DFT results

1. Zr₂Pt₂GaBi (I4̄2d, tetragonal): hybrid DFT (HSE06) calculated widest gap near the Fermi level 1.285 eV, calculated gap between filled and empty levels 1.285 eV
2. alpha-gallium mononitride, gallium-site vanadium, 1/24 substitution: r2SCAN+D3(BJ)-ATM calculated widest gap near the Fermi level 1.742 eV, calculated gap between filled and empty levels 0.780 eV [experiment: undoped GaN (hexagonal, P63mc): band gap 3.44 eV (298 K)]
3. Mg2GeSi2O8 (C2/m): vdW-DF2 calculated widest gap near the Fermi level 3.490 eV, calculated gap between filled and empty levels 3.490 eV
4. copper(I) tetracyanoborate (P4̄3m, cubic), copper-site chromium (Cr_Cu), 1/4 substitution: HSE12s calculated widest gap near the Fermi level 3.008 eV, calculated gap between filled and empty levels 3.008 eV, net spin moment of the cell 5 μB, largest spin moment on one atom 3.985 μB